1. Ge, complex of a substitutional In atom and a substitutional N atom, at the measured lattice, charge -1, spin 1/2, about C3v symmetry, nucleus: Ge with 4 Ge at 2.44 to 2.50 Å, 2.5 Å from the atom with the most spin, mean of 6 alike: HSE (remark: the cell is far too small for this state; sensitive to the k-mesh; rough, as it's sensitive to the k-mesh; the isotropic part lacks core polarization) germanium-73 hyperfine tensor eigenvalue closest to zero -13.8 MHz, germanium-73 hyperfine tensor eigenvalue with the middle absolute value -14.5 MHz, principal ⁷³Ge HFCC of greatest magnitude -16.2 MHz